Calculated properties

## Sr2Pt5Ag5 (Pmmm, orthorhombic), copper-on-silver substitution (Cu_Ag) (12-fold site), 1 of 10 replaced
DFT-LDA results
remark: doubtful: it includes the strain energy of another functional's geometry
substitutional energy: 0.0 eV

## Sc4CoAl3 (P4/mmm, tetragonal), iridium-on-cobalt substitution (Ir_Co), 1 of 4 replaced
vdW-DF2 results
remark: doubtful: it includes the strain energy of another functional's geometry
substitutional energy: -1.5 eV

## GeSb2Se2Te2 (Cm, monoclinic), bismuth-on-tellurium substitution (Bi_Te) (next to 3 Ge and 3 Sb), 1 of 12 replaced
DFT-LDA results
remark: doubtful: it includes the strain energy of another functional's geometry
substitutional energy: 0.5 eV

## CaPd2GeSi (I4mm, tetragonal), tin-on-silicon substitution (Sn_Si), 1 of 5 replaced
SG4 results
substitutional energy: 0.6 eV

## Ca2Rh3Al (R-3m, rhombohedral), indium-on-aluminum substitution (In_Al), 1 of 4 replaced
MS-B86bl results
remark: doubtful: it includes the strain energy of another functional's geometry
substitutional energy: 0.7 eV

## Ba2HfOS3 (Immm, orthorhombic), bromine-on-sulfur substitution (Br_S) (next to 1 Hf), 1 of 15 replaced
GGA-PBEsol results
substitutional energy: 0.1 eV

## BaLaSi2 (P21/m, monoclinic), strontium-on-barium substitution (Sr_Ba), 1 of 8 replaced
r²SCAN+SOC results
remark: doubtful: it includes the strain energy of another functional's geometry
substitutional energy: 0.0 eV

## ordered Mg0.5Cd0.5S (P3m1, trigonal), manganese-on-cadmium substitution (Mn_Cd) (site 2 of 3), 1 of 9 replaced
r²SCAN+rVV10 results
substitutional energy: -0.7 eV